| Compound | Space group | System | Theory | Remark | Result |
|---|---|---|---|---|---|
| Ti3AlC | Pm-3m | neutral V_C defect, 40-site supercell, all Δμ = 0 relative to the elemental phases | LAK | doubtful: it includes the strain energy of another functional's geometry | formation energy E_f 2.13 eV |
| fcc La | Fm-3m | Cd_La defect, 1 in every 27 substituted | DFT (LDA) | - | electronic DOS in a window of about ±0.4 eV centered on the Fermi energy 1.687 states/eV per atom |